Simulation summary

* amorphous InGaZnO4, Ga atom (bonded to 4 O at 1.83 to 1.87 Å), defect-free, quenched sample 1: LAK on r2SCAN geometries (remark: such values missed their lab check; a learned potential made the glass) quadrupole coupling C_Q of ⁷¹Ga -7.3 MHz